Calculated properties

CsH [Pm-3m, No. 221], face: (1 1 1) by r2SCAN+rVV10 -> (111) surface energy (lowest-energy termination) 0.30 J m-2